First-principles data

| formula | space group | case | experiment | theory | remark | result |
|---|---|---|---|---|---|---|
| anti-K2NiF4-type Ca₄Bi₂O | - | - | - | DFT (r2SCAN) | - | electronic permittivity by r2SCAN 8.69 |
| SeOF2 | Ama2 | - | - | diffusion Monte Carlo on cohesion (with LDA's fixed nodes, against r2SCAN) | - | correction by diffusion Monte Carlo to the cohesive energy -0.06 eV per atom |
| (111)-oriented YRu₂ surface | Fd3̄m | - | - | DFT (r2SCAN) | - | work function 2.75 eV |
| Li₃Ag₂FeCl₈ | P3̄m1 | - | - | r2SCAN+U | - | computed band gap 1.56 eV |
| In2SiH2Te2 | Imm2 | - | - | DFT (r2SCAN) | - | formation energy -0.20 eV per atom |
| La₂FeGa₆ | Fm3̄m | - | - | DFT (r2SCAN) | - | computed band gap 0.00 eV |
| SrAl₂ThO₆ | P4/mmm | - | - | DFT (r2SCAN) | - | net magnetic moment 0.00 μB per atom |
| NbVGeC | P-3m1 | - | - | DFT (r2SCAN) | - | bulk modulus 195 GPa |
| La₂Cu₂O₅ | C2/c | - | - | DFT (r2SCAN) | - | formation energy -2.37 eV per atom |
| SmCuO₃ | Pnma | double counting: following, kelvin: 600 | - | PBEsol+DMFT at 600 K | 4f levels left out | magnetic ions' share of the states at the poorer edge of the gap by DMFT, taken as 0 if there is no gap or a wide band sets it 0.0 % |
| Re₅Ru₂B₄ | R3̄m | - | - | DFT (r2SCAN) | - | formation energy -0.24 eV per atom |
| MgO | Fm-3m | - | formation enthalpy -603 kJ/mol (from combustion enthalpy of the element) | r2SCAN+U | - | formation energy -3.05 eV per atom |
| BiMnS2I | R3m | - | - | hybrid DFT (HSE06) | - | narrowing of the HSE06 gap on aligning the spins 0.15 eV; HSE06 gap with parallel spins 1.61 eV |
| NaZnP | F4̄3m | - | - | DFT (PBE) | - | computed band gap 0.49 eV |
| Zr6Rh16Si7 | Fm-3m | - | - | DFT (r2SCAN) | - | net magnetic moment 0.00 μB per atom |
| ZrPd | Cmcm | - | - | DFT (r2SCAN) | - | bulk modulus 147 GPa |